First-principles data

compound & space group & system & method & remark & IP [eV] \\
\hline
SrInAlGe2 & P3m1 & (11-20) surface, 8.7 Å film & HSE & - & 3.74 \\
monoclinic InGaSSe & Cm & freestanding sheet, 1L & rev-vdW-DF2 & - & 5.67 \\
(100)-oriented orthorhombic HfZrAs2S2 surface & Imm2 & 3.6-Å-thick slab & HSE & - & 3.91 \\
(100)-oriented inverse trirutile Cr2WO6 surface & P42/mnm & 9.1-Å-thick slab & BEEF-vdW & not the ground state & 5.92 \\
rhombohedral La2ZnCrO6 (lanthanum zinc chromium oxide) & R-3 & (11-20) slab, 11.1-Å-thick slab & GGA-PBEsol & - & 4.60 \\
Hg2Zn3S5 & Imm2 & (100) surface, 7.8 Å film & GGA-PBEsol & - & 5.90 \\
(001)-oriented rocksalt strontium polonide surface & - & 6.8-Å-thick slab & PBEsol+SOC & - & 3.96 \\
trigonal BaTa2O6 (barium metatantalate) & P-31m & (11-20) slab, 10.7-Å-thick slab & BEEF-vdW & - & 7.39 \\
orthorhombic SrO3 (strontium oxide) & Aea2 & (100) slab, 14.7-Å-thick slab & HSE & - & 5.15 \\
Mg2SeI2 & P-3m1 & sheet, 1 layer & optB86b-vdW & - & 6.26 \\
(010)-oriented orthorhombic Ga2AlPAs2 surface & Imm2 & 11.9-Å-thick slab & r²SCAN & - & 5.43 \\
tetragonal InAl4P5 (indium aluminum phosphide) & I-4 & (100) slab, 17.5-Å-thick slab & HSE & - & 5.46 \\
Pb3S2Se & P21/m & (010) surface, 8.4 Å film & TASK & - & 4.65 \\
(100)-oriented tetragonal MgCu2SiS4 surface & I-42m & 13.4-Å-thick slab & GGA-PBEsol & - & 5.62 \\
tetragonal K2HgSnSe4 (potassium mercury tin selenide) & I-42m & (001) slab, 10.4-Å-thick slab & MS1 & - & 5.51 \\
triclinic CaCO3 (calcium carbonate) & P-1 & (001) slab, 6.2-Å-thick slab & LDA & - & 5.89 \\